First-principles data

We ran r²SCAN on SrTi on amorphous HfSiO4 (remark: a learned potential made the glass; this method failed a lab check: effective work function on HfO₂) and found that its gate electrode EWF is 3.58 eV. When a RuAl (110)/BeTe (110) stack is calculated with r2SCAN+rVV10, the shortest distance across the interface is 2.16 Å and the interfacial dipole energy is 0.543 eV. We ran r2SCAN+rVV10 on a NaI (100)/ScNiBi (100) stack and found that its interface separation energy is 0.855 J/m^2, its shortest distance across the interface is 2.74 Å and its interfacial dipole energy is -1.50 eV. When CdIn₂GeN₄ (I-42m) is calculated with r²SCAN, the net magnetic moment μ is 0.0 μB/atom. We ran r²SCAN on TiNiAl (Cmcm) and found that its E_form is -0.6 eV atom⁻¹. When the PbHg₃CdZn₄Sn₃O₁₆ (0 0 1) surface (P2) is calculated with r²SCAN (remark: perhaps lowered by a distortion), the surface energy per unit area is 0.8 J/m^2. We ran r2SCAN+rVV10 on a MoO₃ (100)/Bi₂S₃ (100) stack and found that its interface separation energy is 0.214 J/m^2, its shortest distance across the interface is 2.85 Å and its interfacial dipole energy is 0.555 eV. We ran GGA-PBEsol on ordered TlCuZr₀.₅Ti₀.₅Te₃ (C2/m) and found that its G is 19 GPa and its elastic modulus (E) is 49 GPa. When the Au (111)/cubic ZnS (111)B contact, lattice match 3 is calculated with r2SCAN+rVV10 with HSE06 band edges (remark: this method failed a lab check: a barrier's change between two metals on one substrate), the n-type barrier height is 2.08 eV and the p-type barrier height is 1.33 eV. In experiments on Au on ZnS, the Schottky barrier for electrons is 2 eV (300 K, n-type). When the Au (111)/BeS (100) contact, lattice match 2 is calculated with r2SCAN+rVV10 with HSE06 band edges (remark: this method failed a lab check: a barrier's change between two metals on one substrate), the n-type barrier height is 2.67 eV and the p-type barrier height is 1.40 eV. When the InGaAs (43.75% In)/In₀.₄₃₇₅Al₀.₅₆₂₅As₀.₈₁₂₅Sb₀.₁₈₇₅ heterojunction on a (001) In₀.₃₇₅Al₀.₆₂₅As substrate is calculated with HSE06 + spin-orbit coupling, the conduction band offset ΔE_c (positive if lower in In₀.₄₃₇₅Ga₀.₅₆₂₅As) is 0.608 eV, the valence band offset ΔE_v (positive if lower in In₀.₄₃₇₅Al₀.₅₆₂₅As₀.₈₁₂₅Sb₀.₁₈₇₅) is 0.00445 eV, the calculated bandgap of In₀.₄₃₇₅Ga₀.₅₆₂₅As is 0.719 eV and the calculated bandgap of In₀.₄₃₇₅Al₀.₅₆₂₅As₀.₈₁₂₅Sb₀.₁₈₇₅ is 1.33 eV. When the Au (100)/MgSb₂O₆ (100) contact is calculated with r2SCAN+rVV10 with HSE06 band edges (remark: this method failed a lab check: a barrier's change between two metals on one substrate), the n-type barrier height is 0.264 eV and the p-type barrier height is 3.01 eV. We ran r²SCAN on L12 ZrAl₃ (Pm-3m) and found that its energy liberated by reaction with solid Al is 0.00 eV per Al atom and its mass of Al taken up in step 1 relative to initial sample mass is 0.0 %. We ran r²SCAN on L12 LuGa₃ and found that its G is 40 GPa and its elastic modulus (E) is 103 GPa. We ran r2SCAN+rVV10 on Fm-3m Au(111) on Pnma PbCl2(001) (remark: this method failed a lab check: work of separation) and found that its interface separation energy is 0.565 J/m^2. We ran r2SCAN+U on LiFeSi2O6 (P43) and found that its lattice-mismatch strain for the best symmetry-conserving match to an α-Al2O3(0001) substrate is 0.20 %, its minimal coincident interface area (MCIA) with sapphire(0001) within 2% strain is 59 Å², its misfit strain for the best simple symmetry-preserving match to Si(001) is 0.2 % and its film strain on (0001) sapphire in the best-matching simple epitaxial relationship is 0.20 %.